Calculated properties

trigonal Tb8MgO8Cl10 [P-3m1] / r²SCAN / cell volume per atom: 20.6 Å3/atom
hexagonal CsLiWO4 [P6_3] / r²SCAN / cell volume per atom: 20.1 Å3/atom
tetragonal Na2Li2Cu2Se3 [I4mm] / HSE / cell volume per atom: 18.6 Å3/atom
hexagonal SrHgPb [P6_3mc] / r²SCAN / cell volume per atom: 30.5 Å3/atom
tetragonal Li3In [P4/mmm] / r²SCAN / cell volume per atom: 18.6 Å3/atom
monoclinic AgSbP2Se6 [P2_1] / r²SCAN+rVV10 / cell volume per atom: 24.6 Å3/atom
tetragonal KZnHF2 [P4/mmm] / r²SCAN+rVV10 / cell volume per atom: 12.3 Å3/atom
tetragonal Cs2PdCl5 [P4/mmm] / r²SCAN+rVV10 / cell volume per atom: 31.9 Å3/atom